Calculated properties

We ran PET-OMat-S (machine-learned potential) on NiAs-type titanium(II) sulfide (+3% [11-20]/[1-100] shear strain) and found that its strain-induced change in total energy is 3.225 meV atom⁻¹ and its stress in shear is 2.357 GPa.
When HfZr3Pd2 in P4mm is calculated with PBEsol, the volume is 19 A^3/atom.